DFT results

formula	symmetry	case	method	remark	result	experiment
Ge3Sb4O12	No. 220	-	r2SCAN meta-GGA	with most of the surface rearranged	mean specific surface energy of the Wulff polyhedron 0.68 J m-2; Wulff area ratio A_{hkl}/A_total for the dominant form 100 %; particle flatness (Wulff model) 1; elongation of the equilibrium crystal shape 1; sphericity of the equilibrium crystal shape 0.90; ΔEf (5 nm particle) -1.506 eV per atom	-
Ag2MgSiSe3S	Cm	-	HSE06 with spin-orbit coupling where it matters, at 300 K	-	m*_DOS,h (HSE06) 1.47 m_e	-
Na2AgSb	No. 63	-	r2SCAN meta-GGA	-	rigidity modulus 16 GPa; modulus of elasticity in tension 40 GPa	-
SrCa2N2	No. 73	(001) slab	r²SCAN+U	-	specific surface energy 1.2 J m-2	-
MgRuAl2	No. 225	-	HSE06 hybrid DFT	-	calculated band gap Eg 0.0 eV	-
K2C2O4·H2O	No. 15	(101) slab	r2SCAN meta-GGA	-	specific surface energy 0.2 J m-2	-
Tl2TiO3	No. 62	-	HSE06 hybrid DFT	-	calculated band gap Eg 2.8 eV	-
NaSr4SiS4	P-42m	-	r2SCAN meta-GGA	-	E_form -1.9 eV per atom	-
LaAgO3	Pnma	-	r2SCAN meta-GGA	-	volume per atom 14 Å³ per atom	-
Ag2Ir3O9	No. 197	-	r2SCAN meta-GGA	-	E_form -0.6 eV per atom	-
Sr2BN2Cl	No. 62	-	r2SCAN meta-GGA	-	density 3.46 g/cm³; energy relative to competing phases -33 meV/atom; E_coh 5.15 eV per atom	Sr2BN2Cl (orthorhombic): density 3.501 g/cm³ (X-ray density)
Tl3(SeO4)2	No. 166	-	r²SCAN+rVV10	-	net magnetic moment μ 0.0 μ_B/atom	-